formula & symmetry & theory & heat of formation [eV per atom] \\
\hline
Sb4In2Se7SCl2 & P1, #1 & PET-OMAD-S (machine-learned potential) & -0.44 \\
MoW4Ta & P21/m, #11 & r2SCAN+rVV10 & -0.08 \\